Within LAK with a full core hole on r2SCAN geometries, an O atom (neighbours Ga at 1.89 Å (which has 4 O), Ga at 1.96 Å (4 O), Ga at 2.01 Å (4 O); 1.77 Å from the defect) at an O vacancy (charge +2; the missing O was bonded to 2 Ga and 1 Zn; nearest metals Ga at 1.8 Å, Ga at 2.0 Å, Zn at 2.3 Å, Zn at 3.0 Å and Zn at 3.7 Å) in low-density non-crystalline InGaZnO4 (mass density 5.24 g/cm³) (remark: such values missed their lab check; a learned potential made the glass; includes a lasting rearrangement of the glass) is found to have a ΔE_onset (O K-edge XAS, relative to the same atom without the defect) of 0.15 eV and an O K-edge XAS spectral centroid relative to that of the same atom in the absence of the defect of -0.28 eV.
Within optB88-vdW//r2SCAN+rVV10, the reaction O-H* + HfCl4 → O-HfCl3* + HCl at a full inhibitor layer of tris(dimethylamino)(methyl)silane (bound by SiMe(NMe2)3 + H* → SiC5H15N2* + C2H7N; 1.4 per nm²), less one molecule per cell, on amorphous SiO2 film surface with an areal OH density of 4.1/nm² (1.45 nm² cell) (remark: not checked against measurements; one patch of a glass that a learned potential made; the slab has a lower form) is found to have an energy of the transition state with respect to the separated reactants of -0.86 eV, a barrier height measured from the adsorbed state of 0.60 eV, an inhibitor-induced shift in transition-state energy (inhibited minus uninhibited surface, each at its best site) of -0.17 eV, an energy change of reaction from isolated reactants to adsorbed products of -1.24 eV and a ΔE_r for non-interacting reactants going to non-interacting products of -0.72 eV.